First-principles data

[Cu(H2PO4)(H2O)5]⁺(aq), octahedral, doublet, ligand bound by 1 phosphoryl O, protonated at phosphoryl O ×2; ligand, in any protonation state: phosphate by B3LYP-D4/C-PCM with no outer waters -> bond length from Cu to the ligand's phosphoryl O 1.967 Å, shortest bond length from Cu to water 2.030 Å, longest bond length from Cu to water 2.374 Å